| compound | system | functional | remark | result |
|---|---|---|---|---|
| a-InGaZnO4 model prepared by cooling at 3 K/ps | Zn atom (bonded to 4 O; 3.51 Å from the defect) at an O vacancy holding one H (charge +1; as H on metal; the missing O was bonded to 1 Ga and 3 Zn; nearest metals Ga at 1.8 Å, Zn at 1.9 Å, Zn at 2.9 Å, Zn at 3.1 Å and Ga at 3.3 Å) | HSE06 on r2SCAN geometries | such values missed their lab check; a learned potential made the glass; includes a lasting rearrangement of the glass; the sign means little, as η is near 1 | C_Q(⁶⁷Zn) 17.1 MHz |
| a-Ga-Zn-O (cation ratio Ga:Zn = 1:5) | Zn atom (bonded to 4 O; to 5 O without the defect; 2.69 Å from the defect) at an O vacancy holding one H (charge -1; as H on metal; the missing O was bonded to 4 Zn; nearest metals Zn at 1.8 Å, Zn at 1.8 Å, Zn at 2.2 Å, Zn at 2.7 Å and Zn at 3.3 Å) | LAK on r2SCAN geometries | such values missed their lab check; a learned potential made the glass; metals trap two of the electrons, and in HSE06 such forms are almost never as stable as charge +1 | C_Q(⁶⁷Zn) 17.5 MHz |
| a-In-Zn-O (cation ratio In:Zn = 1:3) | Zn atom (neighbours O at 1.95, 1.99, 2.03 and 2.11 Å; nearest metal Zn at 2.89 Å; 2.04 Å from the defect) at an O vacancy (charge +2; the missing O was bonded to 1 In and 4 Zn; nearest metals Zn at 2.0 Å, Zn at 2.0 Å, In at 2.3 Å, Zn at 2.8 Å and Zn at 2.9 Å) | HSE06 on r2SCAN geometries | such values missed their lab check; a learned potential made the glass | C_Q(⁶⁷Zn) 25.9 MHz; electric-field-gradient (EFG) asymmetry η 0.70 |
| non-crystalline In–Ga–Zn oxide with [In]:[Ga]:[Zn] = 1:1:2 | Zn atom (bonded to 4 O at 1.89 to 2.44 Å), defect-free, quenched sample 5 | r2SCAN | such values missed their lab check; a learned potential made the glass | C_Q(⁶⁷Zn) 42.9 MHz; electric-field-gradient (EFG) asymmetry η 0.35 |
| amorphous In-Ga-Zn oxide (In:Ga:Zn = 1:3:6) | Zn atom (bonded to 4 O at 1.93 to 1.97 Å), defect-free, quenched sample 3 | r2SCAN with semicore states | such values missed their lab check; a learned potential made the glass | C_Q(⁶⁷Zn) 13.9 MHz |
| non-crystalline In–Ga–Zn oxide with [In]:[Ga]:[Zn] = 1:1:4 | Zn atom (bonded to 4 O; to 5 O without the defect; 3.18 Å from the defect) at an O vacancy holding two H (charge 0; as two H on metals; the missing O was bonded to 2 Ga and 1 Zn; nearest metals Zn at 1.9 Å, Ga at 1.9 Å, Ga at 2.1 Å, Ga at 3.0 Å and Ga at 3.1 Å) | r2SCAN | such values missed their lab check; a learned potential made the glass; includes a lasting rearrangement of the glass | C_Q(⁶⁷Zn) -11.2 MHz; electric-field-gradient (EFG) asymmetry η 0.25 |
| a-In-Zn-O (cation ratio In:Zn = 1:1) | Zn atom (bonded to 4 O; 2.54 Å from the defect) at an O vacancy holding two H (charge +2; as one H on metal and a hydroxyl; the missing O was bonded to 3 In and 1 Zn; nearest metals Zn at 1.9 Å, In at 2.2 Å, In at 2.2 Å, In at 2.7 Å and Zn at 3.3 Å) | r2SCAN | such values missed their lab check; a learned potential made the glass; the structure isn't a minimum in HSE06 | C_Q(⁶⁷Zn) 9.7 MHz; electric-field-gradient (EFG) asymmetry η 0.33 |
| amorphous In-Ga-Zn oxide (In:Ga:Zn = 3:1:2) | Zn atom (bonded to 4 O; to 5 O without the defect; 3.26 Å from the defect) at interstitial H (charge -1; as a hydroxyl; nearest metals In at 2.7 Å, In at 2.8 Å, In at 2.8 Å, Ga at 2.9 Å and Zn at 3.3 Å) | LAK on r2SCAN geometries | such values missed their lab check; a learned potential made the glass; it may ionize in a larger cell; metals trap two of the electrons, and in HSE06 such forms are almost never as stable as charge +1 | C_Q(⁶⁷Zn) 18.7 MHz |
| amorphous In-Ga-Zn oxide (In:Ga:Zn = 2:1:2) | Zn atom (bonded to 4 O; 3.30 Å from the defect) at an O vacancy (charge 0; the missing O was bonded to 1 In and 2 Ga; nearest metals Ga at 1.6 Å, Ga at 1.6 Å, In at 2.7 Å, Ga at 3.2 Å and Zn at 3.3 Å) | LAK on r2SCAN geometries | such values missed their lab check; a learned potential made the glass; the sign means little, as η is near 1 | C_Q(⁶⁷Zn) -18.4 MHz |
| non-crystalline In–Ga–Zn oxide with [In]:[Ga]:[Zn] = 5:1:6 | Zn atom (bonded to 4 O; 3.58 Å from the defect) at an O vacancy holding one H (charge +1; as H on metal; the missing O was bonded to 1 In, 1 Ga and 1 Zn; nearest metals Ga at 1.8 Å, Zn at 2.0 Å, In at 2.5 Å, Zn at 3.3 Å and In at 3.8 Å) | HSE06 on r2SCAN geometries | such values missed their lab check; a learned potential made the glass | C_Q(⁶⁷Zn) 16.4 MHz |
| non-crystalline In–Ga–Zn oxide with [In]:[Ga]:[Zn] = 4:2:3 | Zn atom (neighbours O at 1.93, 1.95, 2.02 and 2.05 Å; nearest metal In at 3.04 Å; 2.35 Å from the defect) at interstitial H (charge +1; as a hydroxyl; nearest metals Zn at 2.4 Å, Zn at 2.5 Å, Ga at 2.6 Å, In at 2.7 Å and In at 2.8 Å) | LAK on r2SCAN geometries | such values missed their lab check; a learned potential made the glass; the sign means little, as η is near 1 | C_Q(⁶⁷Zn) 19.3 MHz; electric-field-gradient (EFG) asymmetry η 0.92 |
| amorphous In-Zn oxide (In:Zn = 2:1) | Zn atom (bonded to 4 O; 3.32 Å from the defect) at interstitial H (charge -1; as H on metal; nearest metals Zn at 1.6 Å, Zn at 1.7 Å, In at 3.0 Å, Zn at 3.3 Å and In at 3.4 Å) | LAK on r2SCAN geometries | such values missed their lab check; a learned potential made the glass; usually not the lowest form at this charge | C_Q(⁶⁷Zn) -20.8 MHz |
| a-In-Zn-O (cation ratio In:Zn = 1:2) | Zn atom (bonded to 4 O; 3.60 Å from the defect) at an O vacancy holding two H (charge 0; as two H on metals; the missing O was bonded to 4 In; nearest metals In at 2.3 Å, In at 2.6 Å, In at 2.6 Å, In at 2.8 Å and Zn at 3.0 Å) | LAK on r2SCAN geometries | such values missed their lab check; a learned potential made the glass | C_Q(⁶⁷Zn) 34.0 MHz |
| non-crystalline In–Ga–Zn oxide with [In]:[Ga]:[Zn] = 1:2:1 | Zn atom (bonded to 5 O at 1.96 to 2.27 Å), defect-free, quenched sample 3 | r2SCAN | such values missed their lab check; a learned potential made the glass; the sign means little, as η is near 1 | C_Q(⁶⁷Zn) 16.4 MHz; electric-field-gradient (EFG) asymmetry η 0.90 |
| amorphous In-Zn oxide (In:Zn = 5:1) | Zn atom (bonded to 4 O at 1.88 to 2.14 Å), defect-free, quenched sample 2 | LAK on r2SCAN geometries | such values missed their lab check; a learned potential made the glass; the sign means little, as η is near 1 | C_Q(⁶⁷Zn) -23.2 MHz |
| amorphous Ga-Zn oxide (Ga:Zn = 1:2) | Zn atom (bonded to 4 O; 3.75 Å from the defect) at interstitial H (charge -1; as a hydroxyl; nearest metals Zn at 2.5 Å, Zn at 2.7 Å, Zn at 2.8 Å, Ga at 2.9 Å and Ga at 3.0 Å) | r2SCAN | such values missed their lab check; a learned potential made the glass; it may ionize in a larger cell; metals trap two of the electrons, and in HSE06 such forms are almost never as stable as charge +1; the sign means little, as η is near 1 | C_Q(⁶⁷Zn) -13.5 MHz; electric-field-gradient (EFG) asymmetry η 0.91 |